We ran r²SCAN on Al4MnNi5 (space group P4/mmm, No. 123) and found that its absorption of a small sphere in water (400 to 700 nm) is 22 μm²/μm³ and its absorption of a small sphere in water (700 to 1350 nm) is 7.2 μm²/μm³. When C6H16Cl4CoN2 (space group C2/c, No. 15) is calculated with HSE06, the theoretical least direct gap is 4.82 eV.